First-principles data

GGA-PBEsol run on BaIn6Ir4, film, in (001) orientation,, slab thickness of about 10 Å, indexed in the ordered cell, In atoms nearest the surface replaced with Ga finished: D(E) averaged from about 0.2 eV below to about 0.2 eV above E_F = 0.651 states/eV per atom